compound; symmetry; functional; reflectance at 450 nm [%]; reflectance at 550 nm [%]; reflectance at 633 nm [%]; reflectance at 650 nm [%]
SrNi2AsP; I4mm, no. 107; r2SCAN; 30; 40; 50; 52
TaPd2Cu; Pmmn, no. 59; r2SCAN; 53; 54; 55; 55
YNiBN; P4/nmm, no. 129; r2SCAN; 32; 36; 28; 27
Zr4RuCu; Cmmm; r2SCAN; 56; 59; 59; 59